{"compound": "Mg solute at the Al Σ5(210)[001] STGB (fcc)", "system": "sitting substitutionally on Al positions, solute excess counted as 1.12 solute atoms per nm²", "method": "DFT-r2SCAN", "d_min(Mg-Al) [Å]": 3.00, "normal expansion relative to the clean grain boundary [Å]": 0.03}